| crystal | case | method | average AIM (Bader) charge of C [e] | average AIM (Bader) charge of Zr [e] | average AIM (Bader) charge of O [e] |
|---|---|---|---|---|---|
| antipolar orthorhombic (Pbca) ZrO2 with C on 12.5% of the cation sites | stress-free, one quasi-random Zr28C4O64 cell | r²SCAN+rVV10 | 2.37 | 2.67 | -1.32 |